Simulation summary

* ordered Mg0.5Hg0.5S (Pmc21): DFT (r2SCAN) electron effective mass 0.20 m_0
* ordered MgAs0.5P3.5 (P1), biaxial ε∥ = -2%, (001) plane: PET-MAD-S 1.6 (machine-learned potential) energy relative to the unstrained structure 5.665 meV/atom, direction-averaged in-plane stress σip (positive for tension) -2.317 GPa
* macedonite (lead titanium oxide), under biaxial strain of +3% in the (100) plane, other dimensions fixed: TASK calculated energy gap 2.78 eV
* NbAl7 (Fm-3m): vdW-DF-C09 density of states within about 0.2 eV of the Fermi energy 0.599 states/eV per atom